Computed values

Compound; Case; Theory; Remark; ΔE_seg of the lowest-energy segregation site vs. the most stable bulk Mo site (negative = favourable) [eV]
bcc-Mo Σ5 (001) twist grain boundary containing C; 1.01 solute atoms/nm²; RPBE; the same calculation in r2SCAN missed its lab check; -2.69